BN (No. 216), B vacancy, q = -2, S = 1/2, approximately C_3v symmetry | PBEsol on HSE06 geometries (remark: not a gapped ground state in this method) | net spin on all the B atoms: 0.02 electrons | net spin on all the N atoms: 0.98 electrons
Si2H6/MgO(100), clean surface, coverage 0.71 × 10¹⁴ cm⁻², molecular state | HSE06-D3//r2SCAN+rVV10 (remark: not checked against measurements) | adsorption energy (negative if bound): -0.77 eV
Cu2O(100) model of the Cu native oxide, with 5.6 bridging OH sites per nm², reaction O-H* + Ru(C6H6)(chd) → O-Ru(chd)(C6H6·H)* (Ru(C6H6)(chd) = (benzene)(1,3-cyclohexadiene)ruthenium), 1.43 nm² slab cell, gas phase at 10 Pa | transition-state theory on HSE06-D3(BJ)//r2SCAN+rVV10 (remark: r2SCAN+rVV10 missed its lab check on sticking probabilities; a lower path may exist; with estimated vibrations) | log10 of the rate constant of the reaction from the adsorbed state in s⁻¹ (250 °C): -7.9
gaseous PdCp(NH2), name: amido(cyclopentadienyl)palladium | ωB97X-D3(BJ) | shortest Pd-C distance (center to ligand): 2.125 Å | longest Pd-C distance (center to ligand): 2.624 Å | Pd-N distance: 1.909 Å | Cp-Pd-N angle: 148 degrees
gas-phase dissociative electron attachment e⁻ + Ru(CO)4(PMe3) → Ru(CO)4⁻ + PMe3 | PBE0-D3(BJ)//ωB97X-D3(BJ) (remark: not checked against measurements) | thermochemical threshold energy at 0 K: 0.09 eV
alpha-SnO (P4/nmm), As on O's site, with the pure elements as reservoirs | r2SCAN+rVV10 with HSE06 band edges (remark: an unsure finite-size correction; not converged with the cell's size; not checked against measurements) | formation energy with Fermi level in mid gap: 5.36 eV | most stable charge with Fermi level in mid gap: -1 e
wurtzite InN (No. 186), Co interstitial | r2SCAN | distance from the Co atom to its nearest neighbour, N (charge +3): 1.89 Å | distance from the Co atom to its nearest neighbour, N (charge +2): 1.87 Å
gas-phase reaction TiH4 + H2S → TiH3(SH) + H2 | transition-state theory on PBE0-D3(BJ)//ωB97M-V (remark: not checked against measurements; the reactants first form a complex; a lower saddle may have been missed; the barrier from the reactants' complex may be much higher; at the collision or kT/h limit) | log10 of the rate per molecule in s⁻¹ under 100 Pa of the co-reactant (200 °C): 6.9 | log10 of the rate per molecule in s⁻¹ under 100 Pa of the co-reactant (300 °C): 6.9 | log10 of the rate per molecule in s⁻¹ under 100 Pa of the co-reactant (400 °C): 6.8
gaseous RuO(OH), name: hydroxooxoruthenium | PBE0-D3(BJ)//ωB97X-D3(BJ) (remark: not checked against measurements; a ground state's spin is unsure) | vertical ionization energy: 8.51 eV | adiabatic ionization energy: 8.41 eV | vertical electron affinity: 1.37 eV | adiabatic electron affinity: 1.50 eV | anion vertical detachment energy: 1.59 eV
non-crystalline In-Ga oxide of metal composition In:Ga = 3:1, In atom (bonded to 5 O at 2.07 to 2.13 Å), undefected host, quenched structure no. 1 | LAK on r2SCAN geometries (remark: such values missed their lab check, which had only other elements; a learned potential made the glass) | quadrupole coupling C_Q of ¹¹⁵In: -72 MHz
tetragonal (P42/nmc) ZrO2 with Ag on 6.25% of the cation sites and compensating vacancies on 4.69% of the O sites, stress-free, one quasi-random Zr30Ag2O61 cell | r2SCAN (remark: the same calculation in r2SCAN+rVV10 missed its lab check; the tetragonal cell is distorted, and is tetragonal only on average; functionals disagree widely) | mean static permittivity (at fixed strain): 32.5 | lowest principal static permittivity (at fixed strain): 26.3 | middle principal static permittivity (at fixed strain): 34.4 | highest principal static permittivity (at fixed strain): 36.7
single Pt atom on freestanding monolayer h-BN with one B vacancy, as-landed position, N_sheet = 71 with PBC | HSE06+rVV10 on r2SCAN+rVV10 geometries | highest filled level relative to the vacuum (on the atom's side): -5.00 eV | lowest empty level relative to the vacuum (on the atom's side): -3.40 eV